DFT results

- zinc-blende GaP (No. 216), Cd<sub>Ga</sub>–Mg<sub>Ga</sub> pair, charge -1, spin 1/2, about Cs symmetry, nucleus: P with 4 Ga at 2.36 to 2.37 Å, 7.72 Å from the atom with the most spin: r2SCAN on HSE06 geometries (remark: the isotropic part lacks core polarization) isotropic ³¹P hyperfine coupling a 23.5 MHz, axial ³¹P hyperfine coupling b (A∥ = a + 2b) 13.0 MHz